PBEsol+DMFT run on Ru3Zn in Imm2, orthorhombic finished: maximum long-time d-shell magnetic moment in the paramagnetic phase = 0.175 Bohr magnetons, maximum equal-time d-shell moment = 1.562 Bohr magnetons, quasiparticle mass enhancement factor m*/mb = 1.237
PBEsol+DMFT run on MoS4Ta in P-6m2, hexagonal, uniaxial [0001] strain of -1% finished: maximum long-time d-shell magnetic moment in the paramagnetic phase = 0.000 Bohr magnetons, maximum equal-time d-shell moment = 1.741 Bohr magnetons, quasiparticle mass enhancement factor m*/mb = 1.006